NaO (space group Immm, no. 71), (100) slab, 12.5 Å film
functional: r²SCAN
ionization potential (IP): 3.32 eV